Computed values

Compound  Symmetry  System  Method  Computed band gap E_g [eV]
Ti₂SiGe  No. 51  +2% biaxial strain in the (010) plane, other dimensions held  r²SCAN  0.00